DFT-PBEsol predicts that neutral interstitial W (W_i) in Ba2WInO6 (barium tungsten indium oxide) (Fm-3m) (30-atom supercell) has a density of states within about 0.4 eV of the Fermi energy of 0.413 states/eV per atom.
DFT-r2SCAN predicts that RuCuAl3 (I4mm) has a lattice parameter along the a axis of 3.123 angstrom, a c-axis length of 13.87 angstrom, a calculated density of 6.030 g cm⁻³, a mean NN distance of 2.555 angstrom and a minimum distance between any two atoms of 2.538 angstrom.
MACE-MPA-0 (machine-learned potential) predicts that Y2BiTe (R-3m) has a lowest ω_opt(Γ) (< 0 if imaginary) of 97.58 cm^-1.
DFT-HSE06 predicts that F substituting for O (F_O) in Hf3O (hafnium oxide) (P6_322) (sublattice concentration 1/6) has an energy of substitution of 2.17 eV.